Calculated properties

## thortveitite-type Mg2As2O7 (space group C2/m)
GW (G₀W₀@PBE) results
calculated Eg^dir: 5.883 eV

## GeBi2S2Te2, 2D form
PBEsol results
remark: doubtful
ionization energy: 5.3 eV

## Mn2Ni5P7 (space group Cmc21, no. 36)
PBE results
V/N: 12 Å3/atom

## HfC (space group P63mc, no. 186), biaxially strained by -0.5% in the (0001) plane
PBE results
calculated energy band gap: 0.8 eV

## Au2CuIn (space group P4/mmm, no. 123), +3% biaxial (001) strain at constant perpendicular cell length
PET-MAD-S 1.6 (machine-learned potential) results
E_strain: 18.44 meV/atom
mean in-plane stress σ∥ (positive = tensile): 5.405 GPa

## HfGeSi2O8 (space group Cmm2, no. 35)
MACE-MPA-0 (machine-learned potential) results
E_form: -2.7 eV/atom

## Fe2PdPt3Ni2 (space group Pmmm)
MACE-MPA-0 (machine-learned potential) results
bulk modulus B: 206 GPa

## Ba2TiSnO6 (space group P4/mmm, no. 123), biaxially strained by -1.2% in the (001) plane
rigid-ion Morse (force field) results
E_strain: 3.200 meV/atom
mean in-plane stress σ∥ (positive = tensile): -3.244 GPa